amorphous In-Ga-Zn-O (In:Ga:Zn = 1:2:1), Ga atom (bonded to 4 O; 3.53 Å from the defect) at an O vacancy (charge +2; the missing O was bonded to 2 Ga and 1 Zn; nearest metals Zn at 2.2 Å, Ga at 2.3 Å, Ga at 2.6 Å, Zn at 3.3 Å and Zn at 3.5 Å) by LAK on r2SCAN geometries (remark: such values missed their lab check; a learned potential made the glass) => ⁷¹Ga C_Q -19.3 MHz
the reaction SiBr3N(CH3)2* → N(CH3)2* + SiBr3* on Si-terminated hexagonal MoSi2(10-11) by harmonic transition-state theory on rev-vdW-DF2 (remark: this method missed its lab check on barriers; a lower path, on which other bonds change too, may exist) => log10 of the forward rate constant in s⁻¹ at 200 °C -1.6, log10 of the forward rate constant in s⁻¹ at 300 °C 1.0, log10 of the forward rate constant in s⁻¹ at 400 °C 2.8, log10 of the fraction of gas-phase collisions with the surface that lead to reaction at 300 °C -11.2
wurtzite-type GaN with scandium substituted on 41.7% of the cation sites, (0001)-oriented film at +1% biaxial strain, single Ga28Sc20N48 special quasirandom structure by HSE06 on r2SCAN+rVV10 geometries (remark: this method missed its lab check) => calculated bandgap (counting any defect levels) 3.65 eV
clean W(110), reaction [C5H14NSi]* + Si2Cl6 → Cl* + [C5H14NSi]Si(SiCl3)Cl2* at a full inhibitor layer of (dimethylamino)trimethylsilane (bound by SiMe3(NMe2) → SiC5H14N* + ½ H2; 2.0 per nm²), in-plane cell area 1.48 nm² by optB88-vdW//r2SCAN+rVV10 (remark: not checked against measurements; an unconfirmed saddle) => apparent activation energy relative to the separated reactants 0.36 eV, barrier height measured from the adsorbed state 1.04 eV
the reaction SiI3N(C(CH3)(NCH(CH3)2))(CH(CH3)2)* → SiI2N(C(CH3)(NCH(CH3)2))(CH(CH3)2)* + I* on Ni-terminated δ-Ni2Si(100) (axes b < a < c) by harmonic transition-state theory on rev-vdW-DF2 (remark: this method missed its lab check on barriers; further bonds break past the saddle) => base-10 logarithm of the per-site reverse rate constant in s⁻¹ at 300 °C and unit coverages -6.7, log10 of the fraction of gas-phase collisions with the surface that lead to reaction at 300 °C 0.0
gas-phase dissociation C5Me5 → C10H14 (SMILES C=C1C(C)=C(C)C(C)=C1C) + H, parent molecule: pentamethylcyclopentadienyl radical by ωB97M-V//ωB97X-D3(BJ) (remark: not checked against measurements) => BDE at 0 K 2.22 eV
freestanding (10-10)-oriented film of wurtzite ZnO (P63mc, 6 cation layers thick), double-sided adsorption, 1 NH3 per side per (2×1) cell of 34 Å² by LDA on r2SCAN+rVV10 geometries (remark: not checked against measurements) => surface energy (mean of both faces, relative to the crystal and free NH3 at 0 K) 0.38 J/m2, energy relative to bulk wurtzite (P63mc) and isolated NH3 at 0 K 65.7 meV per cation, total-energy change on adsorption per NH3 added to the pristine slab (negative if stabilizing) -1.589 eV
AlClF2 adsorbed on Al/Co-terminated CoAl(110) by detailed balance with unit sticking on RPBE//rev-vdW-DF2 (remark: the same calculation in rev-vdW-DF2 missed its lab check on binding energies) => common logarithm of the desorption rate coefficient k_des in s⁻¹ at 200 °C 5.4, common logarithm of the desorption rate coefficient k_des in s⁻¹ at 300 °C 7.4, common logarithm of the desorption rate coefficient k_des in s⁻¹ at 400 °C 8.7
Heusler LiNi2Sn by RPBE + Boltzmann transport (remark: the same calculation in r2SCAN missed its lab check; the lattice has imaginary phonons at 295 K in one or more functionals) => intrinsic (phonon-limited) resistivity ρ at 673 K 23.1 uOhm cm
the gas-phase ion-pair formation e⁻ + InF3(thf) → InF3⁻ + THF⁺ + e⁻, thf: tetrahydrofuran by PBE0-D3(BJ)//ωB97X-D3(BJ) (remark: not checked against measurements) => thermochemical threshold Eth(0 K) 7.84 eV
amorphous In-Ga oxide (In:Ga = 1:5), O atom (bonded to 3 Ga at 1.82 to 1.97 Å) (the lower in coupling of 2 such), defect-free, quenched sample 2 by LAK on r2SCAN geometries (remark: such values missed their lab check; a learned potential made the glass) => ¹⁷O quadrupole coupling constant (C_Q) 4.85 MHz
amorphous oxide of In and Ga in the atomic ratio 1:2, In atom (with a share of the trapped electrons; neighbours O at 2.01, 2.10 and 2.22 Å; nearest metal Ga at 2.49 Å; 2.19 Å from the defect) at an O vacancy (charge 0; the missing O was bonded to 1 In and 2 Ga; nearest metals Ga at 1.6 Å, Ga at 1.8 Å, In at 2.2 Å, Ga at 3.2 Å and Ga at 3.5 Å) by r2SCAN (remark: not checked against measurements; a learned potential made the glass; with the core hole its sign may differ) => initial-state In 1s core-level shift (CLS) from the mean In binding energy in the defect-free film 0.09 eV, initial-state In 1s core-level binding energy shift relative to the same atom in the defect-free structure 0.20 eV
rock salt Al0.83Sc0.17N with Gd on 12.5% of the cation sites, stress-free, one quasi-random Al34Sc8Gd6N48 cell by r2SCAN (remark: not checked against measurements) => a-axis lattice constant 4.307 Å
the aqueous cleavage of the Si-N bond of Si(OH)2-NH in the ring Si(OH)2NH(SiH2NH) (a cluster model of silicon nitride) by OH⁻, 3 further explicit waters, etchant at 1 mol/L, associative path by LC-ωPBE-D3(BJ)/SMD//B3LYP-D4 (remark: this method missed its lab check; in ωB97M-V/SMD it lies below a neighboring minimum, so is no barrier from that side) => free energy of the second transition state (Si–N bond breaking and 2 hydrogen transfers) with respect to the isolated reactants at 25 °C -1.1 kJ mol⁻¹
amorphous InGaZnO4 (quenching rate = 3 K/ps) with one O atom replaced by F, first shell of the O site before the defect is introduced: Ga at 1.87 Å, Zn at 2.06 Å, In at 2.12 Å by HSE06 (remark: a learned potential made the glass; not checked against measurements; one site in one model; includes a lasting rearrangement of the glass) => energy change on filling the oxygen vacancy from ½F2 (charge 0 before and +1 after, Fermi level at the conduction band edge, negative if favourable) -4.54 eV, energy change on filling the oxygen vacancy from ½F2 (charge +2 before and +1 after, Fermi level at the conduction band edge, negative if favourable) -4.72 eV
amorphous oxide of In and Ga in the atomic ratio 2:1, In atom (with a share of the trapped electrons; neighbours O at 2.12, 2.18, 2.34 and 2.49 Å; nearest metal In at 2.79 Å; 3.41 Å from the defect) at interstitial H (charge -1; as a hydroxyl; nearest metals Ga at 2.4 Å, In at 2.4 Å, Ga at 2.4 Å, In at 2.7 Å and Ga at 2.7 Å) by r2SCAN (remark: a learned potential made the glass; the structure isn't a minimum in HSE06; metals trap two of the electrons, and in HSE06 such forms are almost never as stable as charge +1) => Δns in the atomic sphere relative to the same atom without the defect 0.22
In-doped rocksalt ZnO with In on 4.17% of cation sites and charge-compensating cation vacancies on 2.08%, zero pressure, one Zn45In2O48 SQS by HSE06 on r2SCAN+rVV10 geometries (remark: the same calculation in r2SCAN+rVV10 missed its lab check) => total energy relative to the wurtzite structure 218.6 meV per formula unit
single HCl molecule on a free-standing h-BN monolayer with a pore formed by removing one six-membered ring and passivating each of the 6 edge atoms with one H by rev-vdW-DF2 on r2SCAN+rVV10 geometries (remark: r2SCAN+rVV10 missed its lab check on the few such cases measured; partly strain, at r2SCAN+rVV10's lattice constant) => ΔE (free gas → permeation TS) 1.71 eV, translocation barrier measured from the physisorption minimum 1.96 eV
clean Mo(110), O atom (in C5MoO5; bonded to C, and to 3 Mo of the surface) of the adsorbed product of the step Mo(CO)6 → Mo(CO)5* + CO*, θ = 0.89 nm⁻² by RPBE ΔSCF on r2SCAN+rVV10 geometries (remark: not checked against measurements; the product may have lower forms) => chemical shift ΔEb of the O 1s photoelectron line against C-bonded O in Mo hexacarbonyl vapour, on adding the substrate's work function before adsorption -3.35 eV
cubic diamond (C), substitutional Sc atom (Sc_C), charge state -1 by r2SCAN => isotropic on-site force constant of Sc 32.3 eV/Å²
monoclinic HfO2(010) sandwiched between TiN(001) electrodes, O atom (bonded to 1 Ti at 2.02 Å and 2 Hf at 2.02 to 2.09 Å; 2.7 Å from the defect's centre; 2.0 Å into the monoclinic HfO2(010) from the electrode's outer plane) at C on O's site (2.2 Å into the monoclinic HfO2(010) from the electrode's outer plane) in a stack by r2SCAN (remark: one small model of the interface; the stack has a lower, rebuilt form; includes a wider rearrangement of the stack) => ground-state Bader charge of O -1.28 e, on-site electron population difference, core-hole state minus ground state, in bands within ~1 eV of EF -0.01
MoP (P-6m2, #187), substrate-free layer, 0.56 nm thick, parallel to the (10-10) plane, asymmetric slab of 4 atomic layers, P-terminated top surface by PBEsol on rescaled r2SCAN geometries (remark: this method missed its lab check on elements' work functions) => work function Φ averaged over both faces 4.85 eV
TaN(001)/a-HfO2/TaN(001) MIM structure with 4.8 added oxygen atoms per nm², Ta atom (bonded to 5 N at 1.98 to 2.40 Å and 1 O at 2.23 Å; 2.0 Å from the defect's centre; in the electrode's outer plane) at an O vacancy (2.0 Å into the amorphous HfO2 from the electrode's outer plane) in a stack by LAK ΔSCF on r2SCAN geometries (remark: atoms' shifts narrowly missed their lab check; one small model of the interface; the stack has a lower, rebuilt form; includes a wider rearrangement of the stack; atoms move off their sites; a lower structure may be missing) => Ta 4f core-level shift relative to the free TaF5 molecule (solid BE from EF, molecular BE from E_vac) -11.56 eV, shift in the tantalum 4f binding energy from its average in the interior of the electrode in the structure without the defect 0.22 eV
amorphous oxide of In and Zn in the atomic ratio 1:1, Zn atom (bonded to 3 O and 1 H; to 4 O without the defect; 1.89 Å from the defect) at an O vacancy holding one H (charge +1; as H on metal; the missing O was bonded to 2 In and 1 Zn; nearest metals Zn at 1.9 Å, In at 1.9 Å, In at 2.1 Å, Zn at 3.4 Å and Zn at 3.5 Å) by HSE06 on r2SCAN geometries (remark: such values missed their lab check; a learned potential made the glass) => electric quadrupole interaction constant C_Q(⁶⁷Zn) 35.8 MHz